At the r²SCAN with HSE06 band edges level, the point defect H_i in sinoite (disilicon dinitride oxide) (remark: a lower state may be missing) shows a highest stable defect charge state of 1 e and a lower end of the stable charge-state range of -1 e.

At the HSE06 level, B on As's site in CuAu-ordered GaAlAs2 in P-4m2 (an ordered alloy) (remark: a further charge may be stable) shows a highest stable defect charge state of 0.00 e and a lower end of the stable charge-state range of -2 e.

At the DD-RSH-CAM level, the point defect Ca_Y in C-type yttrium(III) oxide (at the 8a Wyckoff position with 6 O nearest neighbours, average distance 2.28 Å) (remark: a lower state may be missing; a further charge may be stable; this method missed its lab check) shows a highest stable defect charge state of 2 e and a lower end of the stable charge-state range of -1 e.

At the r²SCAN with HSE06 band edges level, the point defect Na_Ge in α-germanium (remark: a further charge may be stable; a charge may not be stable; this method missed its lab check) shows a highest stable defect charge state of -1 e and a lower end of the stable charge-state range of -3 e.

According to HSE06, Al on Ta's site in Ta3N5 in Cmcm (on the 8f site with 6 N neighbours at a mean 2.09 Å) has a highest stable defect charge state of 2 e and a lower end of the stable charge-state range of -2 e.

At the DD-RSH-CAM level, the point defect C_i in zinc-blende gallium(III) antimonide (remark: a lower state may be missing; a charge may not be stable; this method missed its lab check) shows a highest stable defect charge state of 1 e.

According to HSE06, Nb on Al's site in wurtzite AlN in P63mc has a highest stable defect charge state of 2 e.

At the DD-RSH-CAM level, the point defect H_O in wurtzite beryllium monoxide in P6_3mc, no. 186 (remark: the carriers may be the host's own; a further charge may be stable; this method missed its lab check) shows a highest stable defect charge state of 1 e and a lower end of the stable charge-state range of -1 e.

According to DD-RSH-CAM, the point defect Al_Si in c-elemental silicon (remark: this method missed its lab check) has a highest stable defect charge state of 0.00 e and a lower end of the stable charge-state range of -1 e.

At the r²SCAN+rVV10 with HSE06 band edges level, the point defect Zn_In in indium monoantimonide-I (remark: this method missed its lab check) shows a highest stable defect charge state of 0.00 e and a lower end of the stable charge-state range of -1 e.

According to r²SCAN with HSE06 band edges, Cd on Zr's site in monoclinic ZrO2 in P21/c (remark: a further charge may be stable) has a highest stable defect charge state of 0.00 e and a lower end of the stable charge-state range of -2 e.

According to HSE06, the point defect Hf_Al in InAl7N8 in Cm, no. 8 (ordered alloy, Wyckoff position 4b, coordinated by 4 N at an average distance of 1.89 Å) (remark: a lower state may be missing; a further charge may be stable; this method missed its lab check) has a highest stable defect charge state of 1 e and a lower end of the stable charge-state range of 0.00 e.